First-principles data

| Crystal | Case | Theory | Remark | NQCC C_Q for ¹⁷O [MHz] | Electric field gradient asymmetry parameter |
|---|---|---|---|---|---|
| a-InGaZnO4 | O atom (bonded to 1 In, 2 Ga and 1 Zn; 2.91 Å from the defect) at an O vacancy (charge +2; the missing O was bonded to 2 In and 1 Ga; nearest metals Ga at 2.4 Å, In at 2.5 Å, In at 2.5 Å, Ga at 3.0 Å and Zn at 3.1 Å) | r2SCAN | such values missed their lab check; a learned potential made the glass | 2.56 | 0.81 |